[r2SCAN+rVV10] rhodium bromide (RhBr3) (No. 163): distance to the next valence band = 0.00 eV
[r2SCAN+rVV10] lead bismuth selenide (Pb2Bi2Se5) (No. 164): distance to the next valence band = 0.27 eV
[r2SCAN+rVV10] K2Tl2SnCl6 (C2/m): distance to the next valence band = 1.05 eV
[r2SCAN+rVV10] At2Ba3O2 (No. 12): distance to the next valence band = 0.43 eV
[r2SCAN+rVV10] C16H20CaO12P2 (No. 2): distance to the next valence band = 0.00 eV
[r²SCAN] lithium zinc oxide (Li6ZnO4) (No. 137): distance to the next valence band = 0.02 eV
[r2SCAN+rVV10] cesium thallium bromide (CsTlBr3) (No. 148): distance to the next valence band = 1.01 eV
[r2SCAN+rVV10] Rb2BaZn2S4 (C2/m): distance to the next valence band = 0.12 eV
[r2SCAN+rVV10] RbPbRhCl6 (P312): distance to the next valence band = 0.40 eV
[r²SCAN] B2BaF8 (No. 12): distance to the next valence band = 0.02 eV
[r2SCAN+rVV10] barium aluminum arsenide (Ba3Al3As5) (No. 167): distance to the next valence band = 0.00 eV
[r²SCAN] barium silver scandium sulfide (BaAgScS3) (No. 11): distance to the next valence band = 0.35 eV
[r2SCAN+rVV10] Ga2HgPo4 (No. 82): distance to the next valence band = 0.00 eV
[r²SCAN] Li-La-Ni-Sn compound LiLaNiSn (No. 216): distance to the next valence band = 0.02 eV
[r2SCAN+rVV10] potassium sodium silver selenide (KNaAg2Se2) (No. 164): distance to the next valence band = 0.00 eV
[r²SCAN] strontium calcium palladium oxide (SrCa2PdO5) (No. 71): distance to the next valence band = 0.11 eV